Calculated properties

Crystal  Space group  Method  Density [g/cm^3]  ⟨d_NN⟩ [angstrom]  Cell parameter a [angstrom]  Unit-cell parameter c [angstrom]  Mean interatomic distance between hafnium and its 11 nearest neighbouring atoms [angstrom]
Hf8Ti  No. 191  r2SCAN  12.68  2.902  8.549  3.055  3.124